* defect stannite cadmium indium telluride: r²SCAN+rVV10 volumetric mass density 5.76 g/cm³, signed distance to the hull of all other phases (positive above) -16 meV per atom, cohesive energy (E_coh) 2.85 eV per atom [experimental value: CdIn2Te4 (defect chalcopyrite, I-4): density = 5.9 g/cm³]
* NaPd2PtCd2 [P4/mmm]: r2SCAN meta-GGA volumetric mass density 10.38 g/cm³, signed distance to the hull of all other phases (positive above) 124 meV per atom, cohesive energy (E_coh) 3.14 eV per atom, total DOS at the Fermi energy 0.24 per eV per atom
* PbSc2Br6Cl2 [P2]: r2SCAN meta-GGA electronic part of the relative permittivity (εel) 3.95, lowest optic-mode frequency ω_opt,min 18 1/cm, highest phonon frequency at Γ with the non-analytical term correction 334 1/cm, total bandwidth of hyperbolic dispersion 168 1/cm, lowest polar transverse optical phonon frequency ωTO 33 1/cm
* RbAcZr2O6 [Pmn2_1], temperature: 300: r2SCAN meta-GGA lattice contribution to the thermal conductivity at 300 K, maximized over direction (Boltzmann equation, r2SCAN functional) 2.25 W/(m K), direction-averaged phonon thermal conductivity of the isotopically pure crystal at 300 K from the Boltzmann transport equation with r2SCAN 2.20 W/(m K), r2SCAN BTE 4ph share of heat-carrying phonon scattering at T = 300 K 15 %, phonon mean free path at 50% cumulative lattice thermal conductivity at 300 K (BTE, r2SCAN) 12.3 nm
* Li3LuBi2S6 [P-3m1]: r²SCAN+D4 calculated direct band gap 1.94 eV
* mercuric bromoiodide [Cmc2_1]: r²SCAN+D4 volumetric mass density 6.07 g/cm³, signed distance to the hull of all other phases (positive above) 5 meV per atom
* Ba2MnCd3Sb4 [P3m1]: r²SCAN+rVV10 volumetric mass density 6.06 g/cm³, signed distance to the hull of all other phases (positive above) 26 meV per atom, cohesive energy (E_coh) 2.98 eV per atom
* potassium metaniobate [C2/m]: r2SCAN meta-GGA volumetric mass density 3.79 g/cm³, signed distance to the hull of all other phases (positive above) 45 meV per atom, cohesive energy (E_coh) 5.89 eV per atom [experimental value: KNbO3 (orthorhombic, Amm2): density = 4.617 g/cm³]
* ordered Zr0.5Ti0.5Nb2 [P-3m1]: anisotropic Eliashberg theory in r²SCAN Tc within anisotropic Migdal-Eliashberg theory at the r2SCAN level 14.2 K
* RbLuZnF6 [F-43m]: r2SCAN meta-GGA mean atomic volume 16.1 A^3/atom
* Sc2IrIn [P4/mmm]: PBEsol with the coupling to phonons γ 6.36 mJ/(mol K²)
* LiPO2F2 [C2/m]: HSE06 hybrid DFT calculated direct band gap 7.65 eV